CN⁻ formation by gas-phase elimination of atomic O from NCO⁻, parent molecule: the neutral radical of the isocyanato ligand
functional: ωB97M-V//ωB97X-D3(BJ)
remark: not checked against measurements
dissociation energy at 0 K: 5.46 eV

gas-phase dissociation SiCpF⁺ → SiF⁺ + Cp
functional: ωB97M-V//ωB97X-D3(BJ)
remark: not checked against measurements
dissociation energy at 0 K: 2.21 eV

gas-phase dissociation SnEt2⁺ → SnEt + C2H5⁺
functional: ωB97M-V//ωB97X-D3(BJ)
remark: not checked against measurements
dissociation energy at 0 K: 2.77 eV

Fe(CO)2⁻ formation by gas-phase elimination of atomic Br from FeBr(CO)2⁻
functional: ωB97M-V//ωB97X-D3(BJ)
remark: not checked against measurements; unsure, as CCSD(T) disagrees; spin-contaminated; a ground state's spin is unsure
dissociation energy at 0 K: 4.65 eV